First-principles data

Calculations on Pd (space group Fm3̄m, #225) with PET-OMat-S (machine-learned potential) yield a VRH shear modulus G of 36.21 GPa, a polycrystalline Young's modulus (Hill) of 101.0 GPa, a single-crystal elastic constant C11 of 178.4 GPa, a single-crystal elastic constant C12 of 149.6 GPa, a single-crystal elastic constant C44 of 65.80 GPa and a VRH Poisson's ratio of 0.394. Measurements on it find a shear modulus of 50 GPa, a Young's modulus of 124 GPa (fcc), a C11 of 227.1 GPa (fcc, 298 K), a C12 of 176.04 GPa (single crystal, 300 K), a C44 of 71.6 GPa (single crystal, 298 K) and a Poisson's ratio of 0.393 (polycrystal, 291 K, pure, cast).